DFT results

Formula & System & Method & Remark & Result \\
\hline
amorphous HfO2 with 6.7 OH per nm² & band of the bend of OH bonded to two Hf (the 3rd highest in wavenumber of 5 such; one mode per cell) at the reacting site before the step O-H* + MoO2Cl2 → O-MoO2Cl* + HCl, 1.2 nm² cell & rev-vdW-DF2 & not checked against measurements; one small patch, and a learned potential made the glass & infrared intensity (per cell, field normal to the surface) 6.8 km/mol \\
amorphous SiO2 with 4.1 OH per nm² & band of the bend of OH bonded to Si (mixed with the Si-O stretch of OH bonded to Si; the 2nd highest in wavenumber of 3 such; one mode per cell) at the reacting site before the step (O)2Hf(NEtMe)2* + H2O → (O)2Hf(NEtMe)(OH)* + HNEtMe (earlier: Hf(NEtMe)4 binds at O-H and loses NEtMe as HNEtMe, then the grafted group loses NEtMe as HNEtMe to another O-H), 1.5 nm² cell & DFT-PBEsol & not checked against measurements; one small patch, and a learned potential made the glass & infrared intensity (per cell, field normal to the surface) 17 km/mol \\
a-InGaZnO$_{4}$ (6.9 OH/nm²) & band of the antisymmetric Ga-O stretch of O bonded to three Ga and Zn (mixed with the Zn-O stretch of O bonded to three Ga and Zn; one mode per cell) at the reacting site before the step O-GaMe2* + H2O → O-GaMe(OH)* + CH4 (earlier: GaMe3 binds at O-H and loses Me as CH4), 1.2 nm² supercell & rev-vdW-DF2 & not checked against measurements; one small patch, and a learned potential made the glass; less sure, as it couples to atoms that were held & infrared intensity (per cell, field normal to the surface) 7.1 km/mol \\
clean, adatom-reconstructed silicon(111)-2×2 surface & band of the antisymmetric As-H stretch of AsH2 bonded to Si (one mode per cell) at the reacting site after the step AsH3(g) → AsH2* + H* (at an adatom and the nearest rest atom (bare Si and bare Si)), 1.5 nm² supercell & DFT-PBEsol & not checked against measurements; the product may have lower forms; rough, from few k-points & infrared intensity (per cell, summed over both in-plane directions) 42 km/mol \\
β-Si$_{3}$N$_{4}$(0001) surface terminated with 6.0 NH$_{2}$ and 6.0 NH per nm² & band of the Si-N stretch of NH bonded to Hf and Si (one mode per cell) at the reacting site after the step N-H* + Hf(MeCp)2Me(OMe) → N-Hf(MeCp)2(OMe)* + CH4, 1.5 nm² supercell & DFT-PBEsol & not checked against measurements; the product may have lower forms; rough, from few k-points & infrared intensity (per cell, summed over both in-plane directions) 72 km/mol \\
AlN(10$\bar{1}$0) fully covered with Al–NH$_{2}$ and N–H groups (one adsorbate per top-layer Al or N) & band of the antisymmetric N-H stretch of hydrogen-bonded NH2 bonded to Al and Hf (one mode per cell) at the reacting site after the step N-H* + N-Hf(NH2)3* → (N)2Hf(NH2)2* + NH3 (earlier: HfCl4 binds at N-H and loses Cl as HCl, then NH3 replaces the grafted group's Cl with NH2, releasing HCl (three times)), 0.9 nm² supercell & DFT-PBEsol & not checked against measurements; the product may have lower forms; rough, from few k-points & infrared intensity (per cell, summed over both in-plane directions) 440 km/mol \\
clean Ru(0001) & band of the Ru-N stretch of NH2 bonded to N and Ru (mixed with the skeletal bend at NH bonded to N and two Ru; one mode per cell) at the reacting site after the step N2H4 → NHNH2* + H* (N2H4 dissociates at a bond to H), 1.0 nm² supercell & r2SCAN+rVV10 & not checked against measurements; the product may have lower forms & infrared intensity (per cell, field normal to the surface) 0.1 km/mol \\
(2×1) reconstruction of clean Ge(001) & band of the rock of GeH3 bonded to Ge (2 modes per cell) at the reacting site after the step GeH4(g) → GeH3* + H* (at the two atoms of one dimer (bare Ge and bare Ge)), 2.6 nm² supercell & DFT-PBEsol & not checked against measurements; the product may have lower forms & infrared intensity (per cell, field normal to the surface) 0.5 km/mol \\
hydroxylated α-Al2O3(0001), with 15.3 bridging OH per nm² & band of the bend of OH bonded to two Al (mixed with the rock of CH3 bonded to Si; the 3rd highest in wavenumber of 3 such; 5 modes per cell) at the reacting site before the step O-SiMe3* + Al2Me6 → O-Al2Me5* + SiMe4 (earlier: SiMe3(NMe2) binds at O-H and loses NMe2 as HNMe2), 1.4 nm² cell & r2SCAN+rVV10 & not checked against measurements & infrared intensity (per cell, field normal to the surface) 26 km/mol \\
clean Mo(110) & band of the Mo-C stretch of CH3 bonded to Mo and Si (mixed with the skeletal bend at Si bonded to three C and three Mo; symmetric Mo-Si stretch of Si bonded to three C and three Mo; one mode per cell) at the reacting site before the step Cl* + SiMe3* → SiMe3Cl (earlier: SiMe3Cl dissociates at its bond to Cl), 1.1 nm² supercell & r2SCAN+rVV10 & not checked against measurements & infrared intensity (per cell, field normal to the surface) 5.2 km/mol \\